Simulation summary

CaBGeP (P4/nmm)
functional: PBEsol
density of states within about 0.2 eV of the Fermi energy: 0.273 states/eV per atom

ε-OTi
functional: PBE
remark: doubtful
density of states within about 0.2 eV of the Fermi energy: 0.125 states/eV per atom

CaNiP2Zn (I-4m2), (100) facet, film thickness 3.9 Å
functional: PBE+rVV10L
density of states within about 0.2 eV of the Fermi energy: 0.681 states/eV per atom

tetragonal WSi2 (I4/mmm), (001) surface, 15.7 Å film
functional: PBE
density of states within about 0.2 eV of the Fermi energy: 0.377 states/eV per atom

LiC12 (P6/mmm), sheet, 1 layer
functional: PBE+D3(BJ)
density of states within about 0.2 eV of the Fermi energy: 0.166 states/eV per atom

Cd, (111) film, slab thickness of about 13 Å
functional: rSCAN
density of states within about 0.2 eV of the Fermi energy: 0.349 states/eV per atom

AgCoIr (Imm2), (100) facet, film thickness 4.0 Å
functional: PBE
density of states within about 0.2 eV of the Fermi energy: 1.573 states/eV per atom
highest spin magnetic moment among all atomic sites: 2.104 μ_B

Ir2Pd3 (Immm)
functional: PBEsol
density of states within about 0.2 eV of the Fermi energy: 1.357 states/eV per atom